Computed values

formula & case & theory & min. W-W bond distance [Å] & largest bonded W–W distance [Å] & W(surface)-N(adsorbate) bond distance [Å] \\
\hline
bare W(110) & surface W atom (bonded to 10 W, and to N of the adsorbate; 0.1 Å above the adsorbate-free surface's top heavy atom) beside intact adsorbed BuNH2, coverage 0.88 per nm² & r2SCAN+rVV10 & 2.75 & 3.19 & 2.29 \\